ordered Hf0.5Zr0.5O2 (Pc), Sc-La pair (Sc_Hf–La_Hf), polar orthorhombic phase, Hf and Zr in alternate (001) planes, charge -1, spin 1/2, about C1 symmetry, nucleus: O with 1 O at 2.08 Å, 2 Zr at 2.17 to 2.29 Å, 1 Hf at 2.20 Å and 1 Sc at 2.31 Å, 2.08 Å from the atom with the most spin; hybrid DFT (HSE06) (remark: this charge is never the stable one); ¹⁷O isotropic hyperfine coupling constant: -82.2 MHz; ¹⁷O dipolar hyperfine coupling T (A∥ = a_iso + 2T): -65.4 MHz; nuclear quadrupole coupling constant of ¹⁷O: -6.45 MHz; electric field gradient asymmetry parameter: 0.26; net spin within the atom's Voronoi cell: 0.402 electrons; integrated s spin density inside the atomic PAW sphere: 0.013 electrons
clean (100) surface of MgO, intact adsorbed SiH2I2, at a coverage of 0.71/nm²; r2SCAN on r2SCAN+rVV10 geometries; E_vac(with adsorbate) − E_vac(without adsorbate): 1.09 eV
low-density a-InGaZnO4 model with ρ = 4.75 g·cm⁻³, O atom (bonded to 3 In and 1 Zn; 3.23 Å from the defect) at an O vacancy (charge +2; the missing O was bonded to 2 In and 1 Ga; nearest metals Ga at 2.1 Å, In at 2.3 Å, In at 3.2 Å, In at 3.2 Å and Zn at 4.0 Å); DFT (r2SCAN) (remark: such values missed their lab check; a learned potential made the glass; includes a lasting rearrangement of the glass); C_Q(¹⁷O): 2.78 MHz; quadrupolar asymmetry parameter η_Q: 0.47
Mg-W co-doped wurtzite GaN with 12.5% Mg and 4.17% W on the cation sites, 0 GPa, Ga40Mg6W2N48 quasirandom supercell, single configuration, one polar domain; DFT (r2SCAN) (remark: not checked against measurements); elastic constant C11: 318 GPa; elastic constant C12: 124 GPa; elastic constant C13: 94 GPa; elastic constant C33: 322 GPa; elastic constant C44: 86 GPa
gaseous Ir(PF3)3, name: tris(trifluorophosphine)iridium; binary-encounter-Bethe (BEB) theory on G0W0 levels//ωB97X-D3(BJ) (remark: not checked against measurements); total electron-impact ionization cross section at 8 eV: 0.00275 Å²; total electron-impact ionization cross section at 10 eV: 0.376 Å²; total electron-impact ionization cross section at 12 eV: 1.31 Å²; total electron-impact ionization cross section at 15 eV: 2.80 Å²; total electron-impact ionization cross section at 20 eV: 6.16 Å²; total electron-impact ionization cross section at 30 eV: 13.4 Å²
polar orthorhombic (Pca21) ZrO2 with Ga on 6.25% of the cation sites and compensating vacancies on 1.56% of the O sites, epitaxial constraint: polar phase (001), biaxial strain +1%, orientation of lowest energy for this phase, 1 SQS, Zr30Ga2O63; DFT (LDA) (remark: not checked against measurements); energy difference from the polar Pca2_1 film, E − E_film(Pca2_1): -4.0 meV per formula unit
GaP, vacancy-N pair (V_Ga–N_P), spin-1/2 center with charge -2 and roughly C1 symmetry; r2SCAN on HSE06 geometries; spin population summed over all Ga atoms: 0.10 electrons; spin population summed over all N atoms: 0.00 electrons; spin population summed over all P atoms: 0.90 electrons
non-crystalline La2Si2O7, reaction Si-O + H2 → Si-H + H-O of one molecule with one Si-O bond, for one 1.59 Å Si–O bond chosen for a low-energy transition state, attacked Si bonded to 4 O, leaving O bonded to 1 Si and 2 La at 94° and 114° to that bond; r2SCAN on r2SCAN+rVV10 geometries (remark: barely checked against measurements; a learned potential made the glass; other bonds change too; probably about 0.2 eV too low, to judge by coupled cluster on molecules; the search is unsure in glasses with a metal; the attacked bond doesn't fully break); transition-state energy relative to the gas-phase molecule and pristine glass: 1.34 eV; E_a (from the molecule's lowest state next to the bond): 1.31 eV
hexagonal La2O3 (P-3m1), Sr-Hf pair (Sr_La–Hf_La), charge -2, on the O site with 4 La at 2.37 to 2.45 Å, atom: O with 1 Hf at 2.16 Å, 3 La at 2.59 to 2.79 Å and 1 Sr at 2.88 Å, 2.2 Å from the defect; HSE06 ΔSCF on r2SCAN geometries (remark: such values missed their lab check); O 1s binding energy shift with respect to the corresponding site in the pristine bulk: 0.23 eV; O 1s BE shift referenced to the mean over O sites in the pristine host: -0.03 eV
ZnO, P on the O site (P_O), N↑ − N↓ equivalent to 1 μB at q = +2 and 0 μB at q = +1; HISS (remark: one charge is never the lowest (negative U); such values missed their lab check); 0 K emission peak width (FWHM) for capture of a CBM electron by the +2 charge state: 0.37 eV; 0 K emission peak width (FWHM) for capture of a VBM hole by the +1 charge state: 0.37 eV
reaction ZrBr* + H* → Zr* + HBr* on Al-terminated D023-ZrAl3(110); optB88-vdW//rev-vdW-DF2 (remark: this method puts whole depositions too far uphill); reaction energy with each species adsorbed separately: 2.69 eV
hydroxylated α-cristobalite SiO2(101) (single silanols, 4.9 OH/nm²), band of the rock of CH3 bonded to N (mixed with the antisymmetric N-C stretch of CH3 bonded to N; the 3rd highest in wavenumber of 3 such; 2 modes per cell) at the reacting site after the step Hf-O-H* + Hf(NMe2)4 → Hf-O-Hf(NMe2)3* + HNMe2 (earlier: HfCl4 binds at O-H and loses Cl as HCl, then H2O replaces the grafted group's Cl with OH, releasing HCl (three times)), 1.6 nm² supercell; rev-vdW-DF2 (remark: not checked against measurements; the product may have lower forms); out-of-plane IR intensity per cell: 6.6 km/mol
Si-N bond breaking by H2O (aqueous, Si3N4 cluster model SiF3-N(SiH3)2), 4 additional explicit water molecules, pure water, associative mechanism; B3LYP-D4/C-PCM (remark: this method missed its lab check; ωB97M-V's Si-N barriers are far below those from measured etch rates); ΔG(lower → upper point) at T = 25 °C using the barrier-determining pair from ωB97M-V: 29.9 kJ/mol
F/Nb(110) with 3.3 F atoms nm⁻² adsorbed on the originally clean surface, surface unit cell of 0.92 nm²; r2SCAN+rVV10; number of back bonds broken in the simulation cell: 0
hydroxylated m-HfO2(001) with 7.6 bridging OH/nm², band of the antisymmetric Hf-O stretch of O bonded to two Hf and Mo (mixed with the antisymmetric Mo-O stretch of O bonded to two Hf and Mo; the higher in wavenumber of 2 such; one mode per cell) at the reacting site after the step O-H* + O-MoO2Cl* → (O)2MoO2* + HCl (earlier: MoO2Cl2 binds at O-H and loses Cl as HCl), 1.1 nm² supercell; r2SCAN+rVV10 (remark: not checked against measurements; the product may have lower forms); out-of-plane IR intensity per cell: 6.0 km/mol
Cu diffusion along the Σ3 (111)[1-10] symmetric tilt grain boundary in fcc Rh; DFT (r2SCAN) (remark: this method missed its lab check); diffusion activation energy along [1-10], including any defect formation: 3.11 eV; diffusion activation energy along [11-2], including any defect formation: 3.11 eV; activation energy difference relative to bulk diffusion, along the easiest direction: -0.33 eV; Q_gb − Q_v + E_seg (minimum over directions, E_seg < 0 for segregation): -0.43 eV
cubic GaAs (F-43m), oxygen on the arsenic sublattice at the As core of an undissociated 60° perfect dislocation, Burgers vector 1/2⟨110⟩, line along ⟨110⟩, glide plane (111), core structure: glide set, with a 5/7 ring and a single period, one defect per 16.0 Å of line; HSE06 on r2SCAN geometries (remark: not checked against measurements; includes the potential of a charged line, which depends on the cell); ε(+1/-1) − E_VBM,bulk at the core: 0.87 eV
an O vacancy near the interface of HfO2 on Ge(001), 1.2 Å into the amorphous HfO2 from interface 1, the upper (001) face of Ge against HfO2, at a site bonded to 1 Ge + 1 Hf; TASK (remark: one site in one model; one charge is only metastable; not converged with the cell's size; the same calculation in HSE06 missed its lab check); +1/0 trap level above the germanium valence band edge: -0.04 eV
anatase TiO2 (I41/amd) with Cl on 3.12% of the O sites (1.8×10²¹ cm⁻³), periodic array of neutral dopants, at the undoped r2SCAN lattice, site symmetry m, no spin-orbit coupling; HSE06 on r2SCAN geometries (remark: this method missed its lab check); calculated electron-induced band gap change in the pristine host (jellium model, equal carrier density): -0.060 eV; electron optical mass in the jellium-doped pure host at equal carrier density: 0.952 mₑ; unscreened ħω_p (undoped host, same electron count, jellium background): 1.63 eV
clean (111) surface of Cu2O, reaction Cu(CF3COO)* + H* (on O) → Cu vacancy holding 1 H + Cu(CF3COO)(g) at a top Cu atom (originally bonded to 1 O), surface unit cell of 1.24 nm²; r2SCAN+rVV10 (remark: not checked against measurements; its electronic state is in doubt); etch product desorption energy: 3.96 eV
GaAlSb2 (P-4m2), interstitial Cr, an ordered alloy; r2SCAN+rVV10; net atomic charge of Cr from Bader analysis, defect charge state +1: 0.68 e
amorphous In-Ga-Zn-O (In:Ga:Zn = 3:1:1), In atom (bonded to 5 O; 2.62 Å from the defect) at interstitial H (charge -1; as a hydroxyl; nearest metals Zn at 2.5 Å, In at 2.6 Å, In at 2.6 Å, Ga at 2.6 Å and In at 2.9 Å); DFT (r2SCAN) (remark: not checked against measurements; a learned potential made the glass; metals trap two of the electrons, and in HSE06 such forms are almost never as stable as charge +1; includes a lasting rearrangement of the glass; without the cell's charged background, about 0.2 eV higher per unit of positive charge; with the core hole its sign may differ); ΔE_B(In 1s, initial state) with respect to the pristine-film In average: 0.26 eV; In 1s binding energy shift without final-state effects, relative to the same atom in the absence of the defect: 0.02 eV
lone Mo adatom on the Ru-alloyed Al(111) surface, with Ru in 25% of top-layer sites; r2SCAN+rVV10 (remark: this method missed its lab check on metal adatoms; functionals disagree on its spin; the added element's arrangement is assumed; one such structure, met by chance); atomic adsorption energy with respect to the isolated atom, once incorporated into or reconstructing the surface: -4.052 eV
O vacancy decorated with 2 H atoms near the amorphous ZrO2/amorphous SiO2 interface, distance from interface 1 into the amorphous ZrO2: 1.2 Å; hybrid DFT (HSE06) (remark: one site in one model; the passivant doesn't stay bonded at the defect; the defect moves or rebonds away from this site; a nearby site is lower; a lower state of another sort isn't counted; this method missed its lab check); Fermi level above the amorphous ZrO2 VBM at which charge states +4 and +2 have equal formation energy: 3.03 eV